DFT results

tetragonal Cs2FeH4 (space group I4/mmm) was studied in DFT-r2SCAN, where its net magnetic moment equals 0.29 μB/atom.
orthorhombic Ni7Li5 (space group Pmm2) was studied in DFT-r2SCAN, where its net magnetic moment equals 0.26 μB/atom.
Within DFT-PBEsol, the (110) surface plane of tetrataenite (NiFe) (film thickness 3.5 Å) is found to have a net magnetic moment of 1.82 μB/atom.
Sc2Fe3Si (space group P63/mmc) was studied in DFT-PBEsol, where its net magnetic moment equals 0.59 μB/atom.
Within DFT-r2SCAN, trigonal Co2Pd3Ni (space group P3m1) is found to have a net magnetic moment of 0.90 μB/atom.
The (100) surface plane of triclinic V2AgO6 (space group P-1) (film thickness 10.4 Å) was studied in PBEsol+U (remark: doubtful), where its net magnetic moment equals 0.07 μB/atom.
Within DFT-HSE06, the (110) surface of MoGaO4 (space group I41md) (6.9 Å film) is found to have a net magnetic moment of 0.17 μB/atom.
Within DFT-r2SCAN, trigonal Pt7Ni2 (space group P-31m) is found to have a net magnetic moment of 0.48 μB/atom.